Crystal & Symmetry & Theory & Result \\
\hline
GaY$_8$Te$_4$S$_3$ & R-3m, #166 & r²SCAN+rVV10 & real part of the dielectric constant at a wavelength of 633 nm -0.66; imaginary permittivity ε″ at 633 nm 8.5 \\
CaHf2P3 & P-3m1 & r2SCAN meta-GGA & mean Ca Bader volume 13.0 Å^3; mean Hf Bader volume 13.3 Å^3; mean P Bader volume 26.3 Å^3 \\
Sc4BiS2 & Cmcm & r2SCAN meta-GGA & real part of the dielectric constant at a wavelength of 633 nm -0.43; imaginary permittivity ε″ at 633 nm 13 \\
Co2Zn & C2/m & r2SCAN meta-GGA & Zn magnetic moment -0.05 Bohr magnetons \\
AgCuSrSb$_2$ & I-4m2, #119 & r²SCAN+rVV10 & g(E$_F$) 0.38 per eV per atom \\
Hf2ZnP & P21/m & r2SCAN meta-GGA & ρλ product along the least favorable axis 37.3 ×10⁻¹⁶ Ω m² \\
AuYTe$_2$ & Cm, #8 & r²SCAN+rVV10 & modulus of rigidity 11.9 GPa; E 31.8 GPa; Poisson's ratio (μ) 0.34; density ρ 7.75 g/cm3; inverse volume compressibility 32.2 GPa; universal anisotropy index A^U 7.0 \\
YRaLiO$_3$ & Cmcm, #63 & r2SCAN meta-GGA & energy above the convex hull 0.0 meV/atom; cohesive energy per atom 5.61 eV atom⁻¹; density ρ 6.72 g/cm3; DFT+SOC formation energy -2.994 eV atom⁻¹ \\